{"formula": "tetragonal V₄RuAu₂ intermetallic", "sg": "I4/mmm", "xc": "r2SCAN", "magnetic moment [μB per atom]": 0.0}
{"formula": "monoclinic Cs₂CaZrO₄ (cesium calcium zirconium oxide)", "sg": "P2/c", "case": "(100) slab", "xc": "r2SCAN+rVV10", "semilocal ionisation energy [eV]": 1.90, "semilocal electron affinity [eV]": -1.16}
{"formula": "hexagonal Zr₁₆Cd₅Ga₅N₈ (zirconium cadmium gallium nitride)", "sg": "P6̄m2", "xc": "r2SCAN", "formation energy [eV per atom]": -1.1}
{"formula": "hexagonal Zr₂VAl₃ intermetallic", "sg": "P6₃/mmc", "xc": "r2SCAN", "density [g/cm³]": 4.86, "energy above competing phases [meV/atom]": 22, "cohesive energy [eV/atom]": 4.98, "states at Fermi level [per eV per atom]": 0.21}
{"formula": "rocksalt BaO", "xc": "PBE0", "volume [Å³ per atom]": 21}
{"formula": "tetragonal BeGeSb₂", "sg": "I4̄2d", "xc": "r2SCAN+rVV10", "formation energy [eV per atom]": 0.0}
{"formula": "monoclinic CaGe₂O₅", "sg": "C2/c", "xc": "r2SCAN", "density [g/cm³]": 5.02, "energy above competing phases [meV/atom]": 85, "cohesive energy [eV/atom]": 5.21, "measured": "CaGe2O5 (phase not stated): density = 4.86 g/cm³"}
{"formula": "tetragonal Nb₃₈WO₄₀ (niobium tungsten oxide)", "sg": "P4", "case": "(100) slab", "xc": "r2SCAN", "surface energy [J/m²]": 1.9}
{"formula": "tetragonal LiMgSn₂Ta₃WO₁₆", "sg": "P4̄2₁m", "case": "(001) slab", "xc": "HSE06, as a correction to r2SCAN", "ionisation energy by HSE06 [eV]": 7.67, "electron affinity by HSE06 [eV]": 3.18}
{"formula": "AlBF6", "sg": "Fm-3m", "xc": "r2SCAN", "density [g/cm³]": 3.20, "energy above competing phases [meV/atom]": 437, "cohesive energy [eV/atom]": 4.88}
{"formula": "rhombohedral Cd₄TeS₃", "sg": "R3m", "xc": "r2SCAN+rVV10", "shear modulus [GPa]": 15, "Young's modulus [GPa]": 42}
{"formula": "Be3Al4N6", "sg": "P63/mmc", "xc": "HSE06", "magnetic moment [μB per atom]": 0.0}
{"formula": "rhombohedral Mg₂TiGeO₆", "sg": "R3", "xc": "HSE06", "volume [Å³ per atom]": 10}
{"formula": "monoclinic VWO₅ (vanadium tungsten oxide)", "sg": "C2/m", "case": "(111̄) slab", "xc": "r2SCAN+U+rVV10", "surface energy [J/m²]": 0.6}
{"formula": "hexagonal RuIr₃ intermetallic", "sg": "P6₃/mmc", "xc": "r2SCAN", "formation energy [eV per atom]": 0.0}
{"formula": "tetragonal FeSn₄ intermetallic", "sg": "P4/mmm", "xc": "r2SCAN", "formation energy [eV per atom]": 0.1}
{"formula": "ThAl2", "sg": "I41/amd", "xc": "r2SCAN", "density [g/cm³]": 6.71, "cohesive energy [eV/atom]": 4.88, "states at Fermi level [per eV per atom]": 0.103, "measured": "ThAl2 (AlB2 type, P6/mmm): density = 6.84 g/cm³ (powder, experimental density)"}
{"formula": "monoclinic Ag₄AuGa₃(SO₄)₈", "sg": "C2/m", "xc": "r2SCAN", "formation energy [eV per atom]": -1.3}
{"formula": "monoclinic Lu₄Mn₄B₁₃C₃", "sg": "Pm", "case": "(102̄) slab", "xc": "r2SCAN", "surface energy [J/m²]": 2.6}
{"formula": "monoclinic Cs₄Bi₂S (cesium bismuth sulfide)", "sg": "C2/m", "xc": "r2SCAN+rVV10", "density [g/cm³]": 5.31, "energy above competing phases [meV/atom]": 78, "cohesive energy [eV/atom]": 2.39, "states at Fermi level [per eV per atom]": 0.10}
{"formula": "monoclinic In₃₆GaBi₃₅O (indium gallium bismuth oxide)", "sg": "Cm", "xc": "r2SCAN", "density [g/cm³]": 8.37, "energy above competing phases [meV/atom]": 80, "cohesive energy [eV/atom]": 2.41, "states at Fermi level [per eV per atom]": 0.25}
{"formula": "trigonal La₇Ti₈Sb₉O₄₈", "sg": "P3", "xc": "HSE06", "volume [Å³ per atom]": 14}
{"formula": "trigonal Ba₆CaNi₂W₃O₁₈", "sg": "P3̄m1", "xc": "r2SCAN", "magnetic moment [μB per atom]": 0.0}
{"formula": "monoclinic Ni₄Pt₅ intermetallic", "sg": "C2/m", "xc": "r2SCAN", "shear modulus [GPa]": 80, "Young's modulus [GPa]": 216}
{"formula": "plumbojarosite (PbFe₆(SO₄)₄(OH)₁₂)", "xc": "r2SCAN+U+rVV10", "bulk modulus [GPa]": 60}
{"formula": "orthorhombic TaNbSi (tantalum niobium silicide)", "sg": "Pnma", "case": "(210) slab", "xc": "r2SCAN", "adsorption energy of whole CH4 in r2SCAN [eV]": -0.19}
{"formula": "LaTa2VO9", "sg": "P21", "xc": "r2SCAN", "shear modulus [GPa]": 79, "Young's modulus [GPa]": 197}
{"formula": "orthorhombic BaCe₂O₄ (barium cerium oxide)", "sg": "Cmcm", "case": "(001) slab", "xc": "r2SCAN", "surface energy [J/m²]": 0.8}
{"formula": "Mo2Ir2B", "sg": "P63/mmc", "xc": "r2SCAN", "volume [Å³ per atom]": 13}
{"formula": "Rh2FeGa", "sg": "P4/mmm", "xc": "r2SCAN", "shear modulus [GPa]": 88, "Young's modulus [GPa]": 232}
{"formula": "FeIr2Be", "sg": "Fm-3m", "case": "(211) surface", "xc": "r2SCAN", "surface energy [J/m²]": 3.0}
{"formula": "monoclinic PbCdV₂O₈ (lead cadmium vanadium oxide)", "sg": "C2/m", "xc": "r2SCAN+U", "density [g/cm³]": 5.29, "energy above competing phases [meV/atom]": 30}